{"compound": "α-Al2O3 (1-102) surface without adsorbates", "system": "etch step CH3F(g) → CH3 (on 1 O) + F (on 1 Al) (CH3F breaking its C-F bond), 1.22 nm² surface cell", "method": "rev-vdW-DF2//r2SCAN+rVV10", "remark": "not checked against measurements", "energy change on adsorption of the intact reactant (negative if bound) [eV]": -0.77, "relative energy of the product (separated reactants = 0) [eV]": -1.55}